Calculated properties

At the HSE06 hybrid DFT level, neutral v$_\text{H}$ (site 1 of 4) in Cs$_2$NH$_5$ in Cm (periodic cell with 32 atoms) shows a mean outward shift of the defect site's first shell of neighbours of 0.143 Å and a largest shift of a host atom of 0.171 Å.

According to DFT (PBEsol), neutral v$_\text{Eu}$ in EuC$_2$ in I4/mmm (periodic cell with 24 atoms) has a mean outward shift of the defect site's first shell of neighbours of 0.092 Å and a largest shift of a host atom of 0.456 Å.

At the r2SCAN meta-GGA level, neutral v$_\text{O}$ (1-fold site) in TlAlMo$_2$O$_8$ in P-3m1 (periodic cell with 36 atoms) shows a mean outward shift of the defect site's first shell of neighbours of 0.228 Å and a largest shift of a host atom of 0.228 Å.

According to r2SCAN meta-GGA, a neutral Sn vacancy in LaAg2Sn2 in I4/mmm (25-atom cell) has a mean outward shift of the defect site's first shell of neighbours of -0.392 Å and a largest shift of a host atom of 0.672 Å.

At the r2SCAN meta-GGA level, a neutral Hf-on-Cr antisite in HfTiCr4 in F-43m (24-atom cell) shows a mean outward shift of the defect site's first shell of neighbours of 0.105 Å and a largest shift of a host atom of 0.113 Å.

According to r2SCAN meta-GGA, neutral In$_\text{Pd}$ (site 1 of 6) in Pd$_{15}$AuIn$_4$ in P4/mmm (periodic cell with 40 atoms) has a mean outward shift of the defect site's first shell of neighbours of 0.012 Å and a largest shift of a host atom of 0.036 Å.

According to r2SCAN meta-GGA, a neutral Al-on-Pt antisite (9-fold site) in BaPt4Al6 in P-6m2 (33-atom cell) has a mean outward shift of the defect site's first shell of neighbours of 0.080 Å and a largest shift of a host atom of 0.093 Å.

At the r2SCAN meta-GGA level, a neutral Pt vacancy in Ra2ScPtO6 in Fm-3m (40-atom cell) shows a mean outward shift of the defect site's first shell of neighbours of 0.180 Å and a largest shift of a host atom of 0.180 Å.

At the r2SCAN meta-GGA level, neutral v$_\text{Al}$ (next to 4 P) in InAl$_3$P$_2$As$_2$ in P-4m2 (periodic cell with 32 atoms) shows a mean outward shift of the defect site's first shell of neighbours of 0.073 Å and a largest shift of a host atom of 0.096 Å.

At the r2SCAN meta-GGA level, neutral v$_\text{Ba}$ in Ba$_2$La$_2$NiTe$_2$O$_{12}$ in R-3 (periodic cell with 38 atoms) shows a mean outward shift of the defect site's first shell of neighbours of 0.082 Å and a largest shift of a host atom of 0.304 Å.

At the r2SCAN meta-GGA level, a neutral Sb vacancy (site 1 of 3) in MgLa2Ni3Sb4 in P-4m2 (30-atom cell) shows a mean outward shift of the defect site's first shell of neighbours of 0.141 Å and a largest shift of a host atom of 0.194 Å.

According to r2SCAN meta-GGA, neutral v$_\text{Mg}$ (13-fold site) in Mg$_3$Ag$_2$Ga$_4$Al$_2$ in P-3m1 (periodic cell with 44 atoms) has a mean outward shift of the defect site's first shell of neighbours of -0.185 Å and a largest shift of a host atom of 0.975 Å.

At the r2SCAN meta-GGA level, neutral Al$_\text{Ge}$ in La$_2$AlGe$_2$ in P4/mbm (periodic cell with 30 atoms) shows a mean outward shift of the defect site's first shell of neighbours of 0.005 Å and a largest shift of a host atom of 0.066 Å.

According to DFT (PBEsol), neutral v$_\text{Ba}$ in BaCu$_4$As$_2$ in R-3m (periodic cell with 28 atoms) has a mean outward shift of the defect site's first shell of neighbours of -0.010 Å and a largest shift of a host atom of 0.063 Å.

According to r2SCAN meta-GGA, a neutral Se vacancy in KScSeTe in R3m (28-atom cell) has a mean outward shift of the defect site's first shell of neighbours of 0.245 Å and a largest shift of a host atom of 0.249 Å.

At the r2SCAN meta-GGA level, neutral v$_\text{Al}$ (site 1 of 5) in Al$_5$PAs$_2$Sb$_2$ in R3m (periodic cell with 40 atoms) shows a mean outward shift of the defect site's first shell of neighbours of -0.155 Å and a largest shift of a host atom of 0.366 Å.